DFT results

| formula | case | theory | remark | result |
|---|---|---|---|---|
| H-passivated Si(001)-2×1, except at the reaction site, with a single subsurface C atom just below that site | reaction SiH2Cl2(g) → SiH2Cl* + Cl* (dissociative adsorption) at the two atoms of one dimer (bare Si and bare Si), 2.36 nm² cell | RPBE//r2SCAN+rVV10 | r2SCAN+rVV10 missed its lab check on barriers | activation energy from the adsorbed state 0.05 eV; apparent barrier referenced to separated reactants 0.20 eV; backward reaction barrier 1.88 eV; maximum uphill energy along the reaction pathway, from any state to any later one 0.20 eV |
| magnesium at the Σ5 (210)[001] symmetric tilt grain boundary in fcc iridium | one solute atom per 0.83 nm² | RPBE | the same calculation in r2SCAN missed its lab check | E_seg,min (from a bulk Ir substitutional site, negative if bound) -0.59 eV |
| one ruthenium atom incorporated on the silicon sublattice of NiSi at 4.9 Å below the Ni/Si-terminated (111) face | axes b < a < c | BEEF-vdW on rescaled rev-vdW-DF2 geometries | the same calculation in rev-vdW-DF2 missed its lab check on pure metals | Ru-for-Si substitution energy vs. solid ruthenium and silicon 2.16 eV |
| low quartz (silicon dioxide) | Pd incorporated on the Si sublattice, net spin 1 μB at charge +1 and 2 μB at charge 0 | r2SCAN + one-dimensional multiphonon theory with HSE06 coupling | the spin is unsure; a lower state was found; from an extrapolated curve; such values missed their lab check badly, and real capture can be far faster | σp (direct multiphonon, 300 K, q = 0) 3.4e-16 cm² |